Simulation summary

AlNb$_{2}$Ta [P4/mmm, #123] by PET-MAD-S 1.6 (machine-learned potential) -> min. optical phonon freq. at Γ (imag. as negative) 137.2 cm⁻¹
PtCaSiGe$_{2}$ [I4mm, #107] by DFT (LDA) -> density of states N(E) averaged over approximately E$_{F}$ ± 0.4 eV 0.317 states/eV per atom
Al$_{4}$Cu$_{3}$AgLa$_{2}$ [P-4m2, #115], Au on the Ag site ($\mathrm{Au_{Ag}}$), substitution level 1/4 by DFT (r2SCAN) -> substitution energy E$_{sub}$ -1.13 eV
ZnMg$_{2}$O$_{3}$ [Ama2, #40], (010) facet, slab thickness = 7.9 Å by HISS -> conduction band minimum below the vacuum level 2.63 eV